[r²SCAN] TaNb2Mo3 (space group Cmmm, No. 65), (010) face, 6.9 Å film: calculated bandgap energy = 0.00 eV
[HSE] Mo2RhCo (space group Pmmm, No. 47): calculated bandgap energy = 0.00 eV
[HSE] Zr6CO2, (10-10) thin film, about 15 Å thick (on the ordered crystal's own axes): calculated bandgap energy = 0.00 eV
[SCAN+rVV10] HfTaSi (space group P4/nmm, No. 129): calculated bandgap energy = 0.00 eV
[r²SCAN] Rb2LiRhBr6 (space group P-3m1, No. 164), (10-10) face, 6.3 Å film: calculated bandgap energy = 1.81 eV
[HSE] ScTaO4 (space group Pmn21): calculated bandgap energy = 5.82 eV
[r²SCAN+SOC] IrPt2S6 (space group C2/m, No. 12): calculated bandgap energy = 0.00 eV
[HISS] Ca2SiGeO6 (space group Fm-3m, No. 225): calculated bandgap energy = 5.46 eV
[PBEsol+DMFT] MnNi3 (space group I4/mmm, No. 139), (100) face, 3.5 Å film (remark: not the ground state): calculated bandgap energy = 0.00 eV [experiment: bulk MnNi3 (ordered fcc, Pm-3m): band gap 0 eV (metallic, no gap)]
[HISS+SOC] MgHfZrZn (space group P4mm), (110) surface, 8.7 Å film: calculated bandgap energy = 0.00 eV
[rVV10] ThOPo (space group P4/nmm), sheet, 2 layers: calculated bandgap energy = 0.60 eV
[HSE] BaTl2MoWO8 (space group R3m, No. 160): calculated bandgap energy = 5.08 eV
[HSE] FeCo5 (space group Cmmm, No. 65), (010) face, 21.0 Å film: calculated bandgap energy = 0.00 eV
[r²SCAN+SOC] Hf2CoN2 (space group I4/mmm): calculated bandgap energy = 0.00 eV
[HSEsol+SOC] LaTaSi3 (space group P63/mmc, No. 194), (11-20) face, 9.3 Å film: calculated bandgap energy = 0.00 eV
[r²SCAN] Nb8Co (space group I4/mmm, No. 139), (100) face, 14.4 Å film: calculated bandgap energy = 0.00 eV
[PBEsol+D3] Ag2S3 (space group Fdd2, No. 43): calculated bandgap energy = 0.79 eV
[HISS] CsIF6 (space group R-3, No. 148), (11-20) face, 12.2 Å film: calculated bandgap energy = 5.78 eV
[GGA-PBEsol] NiAl6 (space group R-3, No. 148), (10-10) face, 10.5 Å film: calculated bandgap energy = 0.00 eV
[HISS] Rh2Al2Ge (space group P-3m1): calculated bandgap energy = 0.00 eV
[HSE06+D3(BJ)] Bi3Te4 (space group R-3m), sheet, 2 layers: calculated bandgap energy = 0.00 eV
[HISS] ZrTiAs2Te2 (space group Imm2, No. 44): calculated bandgap energy = 0.00 eV
[HSE] Ba3Ag4Sn2 (space group C2/m, No. 12), (010) face, 4.8 Å film: calculated bandgap energy = 0.00 eV
[r²SCAN-L] Sc3Au2Al2Zn2 (space group Cm, No. 8): calculated bandgap energy = 0.00 eV